tetragonal TiTaN2 (space group P4/mmm), single aluminum impurity atom by r2SCAN meta-GGA (remark: it replaces Ta) => heat of solution at saturation 0.13 eV, change of volume -4.6 Å³ per solute atom
NbAs (space group I41md), dilute Mo solute by r2SCAN meta-GGA (remark: it replaces Nb) => heat of solution at saturation 0.19 eV, change of volume -3.0 Å³ per solute atom
beta-HgS, single chromium impurity atom by r2SCAN+rVV10 (remark: it replaces Hg) => heat of solution at saturation 1.62 eV, change of volume -11.4 Å³ per solute atom, solute moment 3.2 μB
tetragonal MnGaGe (space group P4/nmm), single phosphorus impurity atom by r2SCAN meta-GGA (remark: it replaces Ge) => heat of solution at saturation 0.52 eV, change of volume -2.4 Å³ per solute atom
cubic Sr3Ir4Ga4 (space group I-43m), single manganese impurity atom by r2SCAN meta-GGA (remark: it replaces Ir) => heat of solution at saturation 0.08 eV, change of volume 5.8 Å³ per solute atom, solute moment 3.8 μB
orthorhombic WCoP (space group Pnma), single copper impurity atom by r2SCAN meta-GGA (remark: it replaces W) => heat of solution at saturation 0.44 eV, change of volume -1.6 Å³ per solute atom
Ti5Si3 (space group P63/mcm), dilute Ca solute by r2SCAN meta-GGA (remark: it replaces Ti) => heat of solution at saturation 1.69 eV, change of volume 11.3 Å³ per solute atom
beta-ZrSi (space group Cmcm), dilute Sn solute by r2SCAN meta-GGA (remark: it replaces Si) => heat of solution at saturation 0.95 eV, change of volume 10.6 Å³ per solute atom
hexagonal CaPt2 (space group P63/mmc), single copper impurity atom by r2SCAN meta-GGA (remark: it replaces Pt) => heat of solution at saturation 0.19 eV, change of volume -3.0 Å³ per solute atom
four-layer hexagonal BaRuO3, single cobalt impurity atom by r2SCAN meta-GGA (remark: it replaces Ru) => heat of solution at saturation 0.48 eV, change of volume -3.3 Å³ per solute atom
TiFe6Ge6 (space group P6/mmm), dilute S solute by r2SCAN meta-GGA (remark: it replaces Ge) => heat of solution at saturation 1.80 eV, change of volume 2.7 Å³ per solute atom
ZrIn3 (space group I4/mmm), dilute As solute by r2SCAN meta-GGA (remark: it replaces In) => heat of solution at saturation 0.95 eV, change of volume -5.3 Å³ per solute atom
τ-MnAl (space group P4/mmm), single sulfur impurity atom by r2SCAN meta-GGA (remark: it replaces Al) => heat of solution at saturation 2.83 eV, change of volume 2.7 Å³ per solute atom
tetragonal Zr3Te (space group I-4), single gallium impurity atom by r2SCAN meta-GGA (remark: it replaces Te) => heat of solution at saturation -0.20 eV, change of volume -5.1 Å³ per solute atom
tetragonal SrNiGe3 (space group I4mm), single silver impurity atom by r2SCAN meta-GGA (remark: it replaces Ni) => heat of solution at saturation 0.48 eV, change of volume 14.2 Å³ per solute atom
tetragonal Mo5Si3 (space group I4/mcm), dilute Zr solute by r2SCAN meta-GGA (remark: it replaces Mo) => heat of solution at saturation 0.67 eV, change of volume 6.2 Å³ per solute atom